compound, system, method, remark, result
wurtzite AlN with Er on 25% of the cation sites, "stress-free, one quasi-random Al36Er12N48 cell, single domain", GGA-PBEsol, not checked against measurements, elastic stiffness coefficient c11 (Voigt notation) 278 GPa; elastic stiffness coefficient c12 (Voigt notation) 133 GPa; elastic stiffness coefficient c13 (Voigt notation) 120 GPa; elastic stiffness coefficient c33 (Voigt notation) 242 GPa; elastic stiffness coefficient c44 (Voigt notation) 84 GPa
w-GaN:Sc with Sc at 50% of cation sites, "(0001) film, equibiaxial strain -3%, one SQS realization (Ga24Sc24N48), single polarization domain", r2SCAN+rVV10, not checked against measurements, elastic stiffness coefficient c11 (Voigt notation) 281 GPa; elastic stiffness coefficient c12 (Voigt notation) 160 GPa; elastic stiffness coefficient c13 (Voigt notation) 137 GPa; elastic stiffness coefficient c33 (Voigt notation) 233 GPa; elastic stiffness coefficient c44 (Voigt notation) 61 GPa
Zn/Si co-substituted wurtzite Al0.67Sc0.33N with cation-site fractions of 8.33% Zn and 8.33% Si, "no applied stress, one SQS realization with cell contents Al24Sc16Si4Zn4N48, uniformly poled (one domain)", DFT-LDA, not checked against measurements, elastic stiffness coefficient c11 (Voigt notation) 299 GPa; elastic stiffness coefficient c12 (Voigt notation) 154 GPa; elastic stiffness coefficient c13 (Voigt notation) 139 GPa; elastic stiffness coefficient c33 (Voigt notation) 185 GPa; elastic stiffness coefficient c44 (Voigt notation) 92 GPa
Si-doped wurtzite Al0.67Sc0.33N with Si on 12.5% of cation sites and charge-compensating vacancies on 4.17% of cation sites, "no applied stress, one SQS realization with cell contents Al24Sc16Si6N48, uniformly poled (one domain)", r²SCAN, not checked against measurements, elastic stiffness coefficient c11 (Voigt notation) 286 GPa; elastic stiffness coefficient c12 (Voigt notation) 134 GPa; elastic stiffness coefficient c13 (Voigt notation) 114 GPa; elastic stiffness coefficient c33 (Voigt notation) 225 GPa; elastic stiffness coefficient c44 (Voigt notation) 93 GPa
w-Zn0.67Mg0.33O:Ca with Ca at 4.17% of cation sites, "no applied stress, one SQS realization with cell contents Zn30Mg16Ca2O48, uniformly poled (one domain)", DFT-LDA, not checked against measurements, elastic stiffness coefficient c11 (Voigt notation) 207 GPa; elastic stiffness coefficient c12 (Voigt notation) 126 GPa; elastic stiffness coefficient c13 (Voigt notation) 113 GPa; elastic stiffness coefficient c33 (Voigt notation) 186 GPa; elastic stiffness coefficient c44 (Voigt notation) 41 GPa
orthorhombic Pca2_1 ZrO2 with Gd and Sc on 3.12% and 3.12% of the cation sites and compensating V_O on 1.56% of the O sites, "fully relaxed (zero stress), one Zr30GdScO63 SQS realization, single ferroelectric domain, Voigt axes 1 ∥ long lattice vector and 3 ∥ P counted from fluorite", GGA-PBEsol, not checked against measurements, elastic stiffness coefficient c11 (Voigt notation) 348 GPa; elastic stiffness coefficient c22 (Voigt notation) 363 GPa; elastic stiffness coefficient c33 (Voigt notation) 360 GPa; elastic stiffness coefficient c23 (Voigt notation) 126 GPa; elastic stiffness coefficient c13 (Voigt notation) 113 GPa; elastic stiffness coefficient c12 (Voigt notation) 143 GPa
"vacancy-compensated Y-doped Pca2₁ HfO2, Y on 6.25% of cation sites and vacancies on 1.56% of O sites", "film orientation (001), biaxial strain -2%, alloy model: one Hf30Y2O63 SQS, domain state: single, tensor axes: 1 = long axis, 3 = P direction from the fluorite reference", DFT-LDA, not checked against measurements, elastic stiffness coefficient c11 (Voigt notation) 460 GPa; elastic stiffness coefficient c22 (Voigt notation) 407 GPa; elastic stiffness coefficient c33 (Voigt notation) 428 GPa; elastic stiffness coefficient c23 (Voigt notation) 156 GPa; elastic stiffness coefficient c13 (Voigt notation) 158 GPa; elastic stiffness coefficient c12 (Voigt notation) 212 GPa
polar orthorhombic (Pca21) Hf0.5Zr0.5O2 with Eu on 6.25% of the cation sites and compensating vacancies on 1.56% of the O sites, "stress-free, one quasi-random Hf15Zr15Eu2O63 cell, single domain, axis 1 the long one and 3 along the polarization as counted from fluorite", r²SCAN, not checked against measurements, elastic stiffness coefficient c11 (Voigt notation) 348 GPa; elastic stiffness coefficient c22 (Voigt notation) 377 GPa; elastic stiffness coefficient c33 (Voigt notation) 375 GPa; elastic stiffness coefficient c23 (Voigt notation) 124 GPa; elastic stiffness coefficient c13 (Voigt notation) 106 GPa; elastic stiffness coefficient c12 (Voigt notation) 136 GPa
"polar orthorhombic (Pca21) HfO2 with Gd on 3.12% of the cation sites, Sc on 3.12% of the cation sites and compensating vacancies on 1.56% of the O sites", "stress-free, one quasi-random Hf30GdScO63 cell, single domain, axis 1 the long one and 3 along the polarization as counted from fluorite", GGA-PBEsol, not checked against measurements, elastic stiffness coefficient c11 (Voigt notation) 373 GPa; elastic stiffness coefficient c22 (Voigt notation) 382 GPa; elastic stiffness coefficient c33 (Voigt notation) 381 GPa; elastic stiffness coefficient c23 (Voigt notation) 130 GPa; elastic stiffness coefficient c13 (Voigt notation) 118 GPa; elastic stiffness coefficient c12 (Voigt notation) 150 GPa
polar orthorhombic (Pca21) Hf0.5Zr0.5O2 with Zn on 3.12% of the cation sites and compensating vacancies on 1.56% of the O sites, "(111) film at -2% biaxial strain, one quasi-random Zr16Hf15ZnO63 cell, single domain, axis 1 the long one and 3 along the polarization as counted from fluorite", DFT-LDA, not checked against measurements, elastic stiffness coefficient c11 (Voigt notation) 428 GPa; elastic stiffness coefficient c22 (Voigt notation) 401 GPa; elastic stiffness coefficient c33 (Voigt notation) 379 GPa; elastic stiffness coefficient c23 (Voigt notation) 140 GPa; elastic stiffness coefficient c13 (Voigt notation) 147 GPa; elastic stiffness coefficient c12 (Voigt notation) 183 GPa
"vacancy-compensated Ba-doped Pca2₁ ZrO2, Ba on 3.12% of cation sites and vacancies on 1.56% of O sites", "film orientation (111), biaxial strain -3%, alloy model: one Zr31BaO63 SQS, domain state: single, tensor axes: 1 = long axis, 3 = P direction from the fluorite reference", DFT-LDA, not checked against measurements, elastic stiffness coefficient c11 (Voigt notation) 426 GPa; elastic stiffness coefficient c22 (Voigt notation) 364 GPa; elastic stiffness coefficient c33 (Voigt notation) 317 GPa; elastic stiffness coefficient c23 (Voigt notation) 118 GPa; elastic stiffness coefficient c13 (Voigt notation) 144 GPa; elastic stiffness coefficient c12 (Voigt notation) 190 GPa
polar orthorhombic HfO2 with Ti substituting for 9.38% of the cations, "fully relaxed (zero stress), one Hf29Ti3O64 SQS realization, single ferroelectric domain, Voigt axes 1 ∥ long lattice vector and 3 ∥ P counted from fluorite", GGA-PBEsol, not checked against measurements, elastic stiffness coefficient c11 (Voigt notation) 306 GPa; elastic stiffness coefficient c22 (Voigt notation) 376 GPa; elastic stiffness coefficient c33 (Voigt notation) 369 GPa; elastic stiffness coefficient c23 (Voigt notation) 112 GPa; elastic stiffness coefficient c13 (Voigt notation) 75 GPa; elastic stiffness coefficient c12 (Voigt notation) 109 GPa